Calculated properties

r²SCAN gives the vanadium molybdenum carbide V2Mo2C3 (space group C2/m, #12) a ΔHf of -0.4 eV/atom.